First-principles data

Crystal & Case & Method & Remark & Result \\
\hline
a-InGaZnO (In:Ga:Zn = 4:1:1) & Ga atom (bonded to 4 O at 1.79 to 1.92 Å), undefected host, quenched structure no. 6 & LAK on r2SCAN geometries & such values missed their lab check; a learned potential made the glass; the sign means little, as η is near 1 & quadrupole coupling C_Q of ⁷¹Ga -19.3 MHz \\
amorphous In-Ga-Zn oxide (In:Ga:Zn = 1:3:6) & Ga atom (bonded to 4 O; 3.90 Å from the defect) at an O vacancy holding one H (charge -1; as H on metal; the missing O was bonded to 1 In, 1 Ga and 2 Zn; nearest metals Zn at 1.6 Å, Zn at 1.8 Å, Ga at 2.2 Å, In at 2.3 Å and Zn at 2.6 Å) & HSE06 on r2SCAN geometries & such values missed their lab check; a learned potential made the glass; it may ionize in a larger cell; metals trap two of the electrons, and in HSE06 such forms are almost never as stable as charge +1 & quadrupole coupling C_Q of ⁷¹Ga -8.2 MHz \\
amorphous In-Ga oxide (In:Ga = 1:5) & Ga atom (bonded to 4 O at 1.81 to 1.88 Å), defect-free, quenched sample 7 & LAK on r2SCAN geometries & such values missed their lab check; a learned potential made the glass; the sign means little, as η is near 1 & quadrupole coupling C_Q of ⁷¹Ga -16.9 MHz \\
a-InGaZnO (In:Ga:Zn = 1:4:1) & Ga atom (bonded to 4 O at 1.81 to 1.91 Å), undefected host, quenched structure no. 4 & r2SCAN with semicore states & such values missed their lab check; a learned potential made the glass & quadrupole coupling C_Q of ⁷¹Ga -26.8 MHz \\
amorphous Ga-Zn oxide (Ga:Zn = 5:1) & Ga atom (bonded to 4 O; 3.99 Å from the defect) at an O vacancy holding one H (charge -1; as H on metal; the missing O was bonded to 2 Ga and 1 Zn; nearest metals Ga at 1.6 Å, Ga at 1.6 Å, Zn at 2.3 Å, Ga at 2.9 Å and Ga at 3.1 Å) & r2SCAN & such values missed their lab check; a learned potential made the glass; metals trap two of the electrons & quadrupole coupling C_Q of ⁷¹Ga -15.4 MHz; field-gradient asymmetry η 0.36 \\
non-crystalline Ga-Zn oxide of metal composition Ga:Zn = 1:1 & Ga atom (bonded to 4 O; 3.71 Å from the defect) at an O vacancy holding one H (charge -1; as H on metal; the missing O was bonded to 2 Ga and 1 Zn; nearest metals Ga at 1.2 Å, Ga at 1.8 Å, Zn at 2.1 Å, Ga at 3.4 Å and Ga at 3.7 Å) & HSE06 on r2SCAN geometries & such values missed their lab check; a learned potential made the glass; metals trap two of the electrons & quadrupole coupling C_Q of ⁷¹Ga 16.0 MHz \\
amorphous InGaZnO$_4$ with a low mass density of 5.24 g cm⁻³ & Ga atom (bonded to 5 O; 3.59 Å from the defect) at an O vacancy (charge +2; the missing O was bonded to 1 In, 1 Ga and 1 Zn; nearest metals Ga at 2.4 Å, In at 2.5 Å, Zn at 2.6 Å, Ga at 2.8 Å and Zn at 3.3 Å) & r2SCAN & such values missed their lab check; a learned potential made the glass & quadrupole coupling C_Q of ⁷¹Ga -18.7 MHz; field-gradient asymmetry η 0.52 \\
a-Ga$_2$O$_3$ & Ga atom (bonded to 4 O; 3.08 Å from the defect) at an O vacancy holding one H (charge -1; as H on metal; the missing O was bonded to 3 Ga; nearest metals Ga at 1.4 Å, Ga at 1.5 Å, Ga at 2.6 Å, Ga at 2.8 Å and Ga at 3.4 Å) & r2SCAN & such values missed their lab check; a learned potential made the glass; the structure isn't a minimum in HSE06; metals trap two of the electrons & quadrupole coupling C_Q of ⁷¹Ga 29.3 MHz; field-gradient asymmetry η 0.39 \\
non-crystalline Ga-Zn oxide of metal composition Ga:Zn = 1:2 & Ga atom (bonded to 6 O; 3.75 Å from the defect) at an O vacancy holding two H (charge +2; as one H on metal and a hydroxyl; the missing O was bonded to 2 Ga and 1 Zn; nearest metals Ga at 1.9 Å, Ga at 1.9 Å, Ga at 2.9 Å, Zn at 3.0 Å and Zn at 3.3 Å) & HSE06 on r2SCAN geometries & such values missed their lab check; a learned potential made the glass & quadrupole coupling C_Q of ⁷¹Ga -28.1 MHz \\
non-crystalline Ga-Zn oxide of metal composition Ga:Zn = 2:1 & Ga atom (bonded to 4 O; 3.25 Å from the defect) (the lower in coupling of 2 such) at an O vacancy holding two H (charge 0; as two H on metals; the missing O was bonded to 2 Ga and 1 Zn; nearest metals Ga at 2.0 Å, Zn at 2.0 Å, Ga at 2.3 Å, Ga at 3.2 Å and Ga at 3.2 Å) & r2SCAN & such values missed their lab check; a learned potential made the glass & quadrupole coupling C_Q of ⁷¹Ga 7.0 MHz; field-gradient asymmetry η 0.24 \\
non-crystalline In-Ga oxide of metal composition In:Ga = 1:2 & Ga atom (bonded to 4 O; to 5 O without the defect; 2.40 Å from the defect) at an O vacancy (charge 0; the missing O was bonded to 1 In and 2 Ga; nearest metals Ga at 1.5 Å, In at 1.9 Å, Ga at 2.4 Å, In at 3.2 Å and Ga at 3.6 Å) & HSE06 on r2SCAN geometries & such values missed their lab check; a learned potential made the glass & quadrupole coupling C_Q of ⁷¹Ga 20.7 MHz \\
a-InGaZnO (In:Ga:Zn = 1:1:4) & Ga atom (bonded to 4 O at 1.85 to 1.87 Å), undefected host, quenched structure no. 6 & LAK on r2SCAN geometries & such values missed their lab check; a learned potential made the glass & quadrupole coupling C_Q of ⁷¹Ga -9.7 MHz \\
non-crystalline In-Ga oxide of metal composition In:Ga = 1:1 & Ga atom (bonded to 4 O; 2.91 Å from the defect) at an O vacancy with one H 2.1 Å away (charge -1; as H on metal; the missing O was bonded to 2 In and 1 Ga; the metals nearest to the vacant site are Ga at 1.6 Å, In at 2.0 Å, In at 2.2 Å, In at 3.7 Å and Ga at 3.7 Å) & LAK on r2SCAN geometries & such values missed their lab check; a learned potential made the glass; it may ionize in a larger cell; metals trap two of the electrons, and in HSE06 such forms are almost never as stable as charge +1 & quadrupole coupling C_Q of ⁷¹Ga 19.1 MHz \\
non-crystalline In-Ga oxide of metal composition In:Ga = 2:1 & Ga atom (bonded to 4 O at 1.79 to 1.92 Å), undefected host, quenched structure no. 5 & LAK on r2SCAN geometries & such values missed their lab check; a learned potential made the glass & quadrupole coupling C_Q of ⁷¹Ga -15.2 MHz \\
amorphous In-Ga oxide (In:Ga = 3:1) & Ga atom (bonded to 4 O; 3.94 Å from the defect) at an O vacancy (charge 0; the missing O was bonded to 2 In and 2 Ga; nearest metals Ga at 1.7 Å, In at 2.3 Å, Ga at 2.4 Å, In at 2.5 Å and Ga at 3.5 Å) & HSE06 on r2SCAN geometries & such values missed their lab check; a learned potential made the glass; the structure isn't a minimum in HSE06; it may ionize in a larger cell & quadrupole coupling C_Q of ⁷¹Ga 23.3 MHz \\
a-InGaZnO (In:Ga:Zn = 2:1:2) & Ga atom (bonded to 4 O at 1.80 to 1.89 Å), undefected host, quenched structure no. 7 & r2SCAN with semicore states & such values missed their lab check; a learned potential made the glass & quadrupole coupling C_Q of ⁷¹Ga 16.3 MHz \\
a-InGaZnO (In:Ga:Zn = 1:1:2) & Ga atom (with a share of the trapped electrons; neighbours O at 1.84, 1.90 and 2.03 Å; nearest metal Zn at 2.56 Å; 1.59 Å from the defect) at an O vacancy (charge 0; the missing O was bonded to 2 In, 1 Ga and 1 Zn; nearest metals Ga at 1.6 Å, In at 1.9 Å, Zn at 2.3 Å, In at 2.7 Å and Ga at 3.0 Å) & LAK on r2SCAN geometries & such values missed their lab check; a learned potential made the glass; includes a lasting rearrangement of the glass & quadrupole coupling C_Q of ⁷¹Ga 23.4 MHz; field-gradient asymmetry η 0.65 \\
a-InGaZnO (In:Ga:Zn = 2:1:3) & Ga atom (bonded to 4 O; 2.96 Å from the defect) at interstitial H (charge -1; as H on metal; nearest metals Zn at 1.6 Å, Zn at 1.7 Å, Zn at 2.8 Å, Zn at 2.8 Å and Ga at 3.0 Å) & HSE06 on r2SCAN geometries & such values missed their lab check; a learned potential made the glass; usually not the lowest form at this charge & quadrupole coupling C_Q of ⁷¹Ga 19.3 MHz \\
a-InGaZnO (In:Ga:Zn = 3:2:1) & Ga atom (bonded to 4 O at 1.78 to 1.87 Å), undefected host, quenched structure no. 8 & r2SCAN with semicore states & such values missed their lab check; a learned potential made the glass & quadrupole coupling C_Q of ⁷¹Ga -16.5 MHz \\